Simulation summary

Within PBEsol, Lu7ScHf6N14 (R-3) is found to have a room-temperature resistivity of 11 micro-ohm cm.
Ti5N4 (I4/m) was studied in PBEsol, where its room-temperature resistivity equals 39 micro-ohm cm.